Calculated properties

With r2SCAN, we obtain for Mn₃Rh₁₂Ir [P4/mmm] a 3d orbital population per Mn atom (occupied states) of 5.5, a DOS-weighted average of E − EF over occupied Mn 3d states of -2.80 eV, a 4d orbital population per Rh atom (occupied states) of 8.2, a DOS-weighted average of E − EF over occupied Rh 4d states of -2.91 eV, a 5d orbital population per Ir atom (occupied states) of 7.8 and a DOS-weighted average of E − EF over occupied Ir 5d states of -3.75 eV. Calculations on K3PS4 [Pnma] with r2SCAN+rVV10 yield a ΔE(VB1–VB2) of 0.07 eV.